Computed values

EV93 predicts that rhombohedral ordered Sc₀.₄In₀.₄Al₀.₂N (space group R3m) has an ε∞ (isotropic average) of 8.225, a long-wavelength refractive index n∞ averaged over polarisation directions of 2.868 and a birefringence Δn (ne − no) of -0.035.
rVV10 gives monoclinic SnPtS₃Se (space group Cm) (uniaxial strain ∥ [001]: +3%, transverse dimensions constant) a computed direct gap Eg,dir of 0.930 eV.
MACE-MPA-0 (machine-learned potential) predicts that orthorhombic Li₂CaMg₃Au₆ (space group Cmmm) has a cell volume per atom of 18.7 Å^3/atom.
DFT-PBEsol predicts that tetragonal Ru₂FePd₅ (space group I4/mmm) (remark: not the ground state) has a bulk modulus B0 of 230 GPa.
rSCAN predicts that LiTi2As3 (space group P-4m2) has a DOS within ~0.2 eV of EF of 0.391 states/eV per atom.
DFT-PBEsol gives AuAlS2 (space group C2/c) (-1.5% biaxial strain in the (001) plane) an E_strained − E_unstrained of 3.187 meV per atom and a mean biaxial stress (tension positive) of -1.794 GPa.
DFT-r2SCAN predicts that trigonal ordered Sn₀.₂₅Si₀.₂₅Ge₀.₅ (space group P3m1) (under biaxial strain of +1% in the (0001) plane) has an out-of-plane strain normal to (0001) of -0.302 %.
DFT-r2SCAN predicts that tetragonal Mg₂YNi₂ (space group I4/mmm) has a unit cell dimension a of 3.993 Å, a lattice constant c of 11.43 Å, a mass per unit volume of 4.643 g/cm^3 and an average nearest-neighbor distance ⟨dNN⟩ of 2.563 Å.
PET-MAD-S 1.6 (machine-learned potential) gives tetragonal HfTiRuZn (space group I4/mmm) a C44 of 64.38 GPa, a Poisson's ratio (Hill) of 0.333, a longitudinal wave speed cL in a polycrystal of 4.555 km/s, a transverse sound velocity vt of the polycrystalline aggregate of 2.282 km/s and an elastic Debye temperature θD of 300.6 K.
RS-DDH predicts that monoclinic AlBrI₂ (space group Cm) has a computed electronic band gap of 4.44 eV.
MACE-MPA-0 (machine-learned potential) predicts that monoclinic ordered Mg₀.₇₅Hg₀.₂₅O (space group C2/m) (remark: without LO-TO splitting) has a highest Γ-point phonon frequency of 521 cm-1.
DFT-HSE06 gives rhombohedral Sr₂PtAl (space group R3m) (uniaxial strain ∥ [112̄0]: +2%, transverse dimensions constant) a computed electronic band gap of 0.00 eV.
As measured, unstrained CaSO4 (Cmcm) has a refractive index of 1.57 (anhydrous). HSE06+BSE predicts that anhydrite (anhydrous calcium sulfate) (-0.8% [100] uniaxial strain) has a ground-state direct-exciton binding energy of 1.512 eV, an energy of the first bright exciton of 7.294 eV and a RI at 589 nm (incl. excitons) of 1.711.
DFT-HSE06 gives tetragonal CaPdNiP₂ (space group I4̄m2) (+3.6% [001] uniaxial strain) a lowest Γ-point phonon frequency excluding acoustic modes (imaginary reported as negative) of 75.82 cm-1.
optB88-vdW gives tetragonal TaGe (space group I4₁/amd) (remark: doubtful: it includes the strain energy of another functional's geometry) a heat of formation of 0.12 eV atom⁻¹.
DD-r2SCANH predicts that trigonal CAS2 (space group P3̄) has a computed electronic band gap of 9.08 eV.
rVV10 gives trigonal ordered In₀.₅Ga₀.₅S₀.₇₅Se₀.₂₅ (space group P3m1) (pressurized to 1.5 GPa) a lowest Γ-point phonon frequency excluding acoustic modes (imaginary reported as negative) of 24.67 cm-1.
WC gives monoclinic ordered Ba₁.₅Sr₀.₅SiS₄ (space group C2) (remark: doubtful: it includes the strain energy of another functional's geometry) a heat of formation of -1.62 eV atom⁻¹.
mBEEF gives monoclinic ordered Cs₀.₅K₁.₅AuBi (space group Pm) a heat of formation of -0.54 eV atom⁻¹.
DFT-PBEsol predicts that orthorhombic ordered Sn₀.₅Si₀.₅ (space group Amm2) has a cell volume per atom of 26.9 Å^3/atom.
In the lab, MgO (Fm-3m) shows a shear modulus of 128 GPa (recommended reference value G0, fully dense) and a Young's modulus of 294.7 GPa (ceramic, 298 K, sample density 3.506 g/cm3). DFT-PBEsol predicts that MgO (space group F-43m) has a shear modulus (VRH average) of 45.95 GPa, a Young's modulus (Voigt–Reuss–Hill average) of 122.5 GPa, a C11 of 148.0 GPa, a C12 of 109.2 GPa, a C44 of 80.80 GPa and a Γ-point frequency of the computational cell's topmost phonon branch of 523.2 cm-1.
DFT-r2SCAN predicts that orthorhombic Cs₃TaO₂S₂ (space group Imm2) (pressurized to 1 GPa) (remark: without LO-TO splitting) has a highest Γ-point phonon frequency of 855 cm-1.
LAK predicts that Ag3SbO4 (space group P-43n) (-1% uniaxial strain along [110]) has a DOS within ~0.4 eV of EF of 0.368 states/eV per atom.
AM05 gives tetragonal La₅Te (space group P4/mmm) (remark: doubtful: it includes the strain energy of another functional's geometry) a heat of formation of -0.41 eV atom⁻¹.